r2SCAN+rVV10 predicts that FrSm$_{2}$CuS$_{4}$ (No. 63) (remark: 4f levels left out) has a calculated band gap of 1.05 eV.
r2SCAN+rVV10 predicts that BaSr$_{2}$Al$_{2}$As$_{4}$ (No. 12) has a gap slope with pressure of -147 meV/GPa, a calculated gap slope with log volume of 4.17 eV, a calculated least direct gap slope with log volume of 3.70 eV and a hydrostatic bulk modulus of 28.4 GPa.
r2SCAN predicts that Ca$_{3}$Ga$_{2}$Si$_{2}$ (No. 71) has a plasma frequency of 2.74 eV, a rms Fermi velocity of 5.40 ×10⁵ m/s, a resistivity times mean free path of 36.3 ×10⁻¹⁶ Ω m², a lowest plasma frequency of 1.26 eV, a highest plasma frequency of 3.35 eV and a resistivity times mean free path along best axis of 22.2 ×10⁻¹⁶ Ω m².
r2SCAN+U+rVV10 gives ZrTiI$_{6}$ (No. 12) an electrons per atom (filled shells, Zr 4d) of 2.7, an electrons per atom (filled shells, Ti 3d) of 2.7, a band centre from the valence band top (filled shells, Ti 3d) of -1.28 eV, an electrons per atom (filled shells, I 5p) of 5.3 and a band centre from the valence band top (filled shells, I 5p) of -2.52 eV.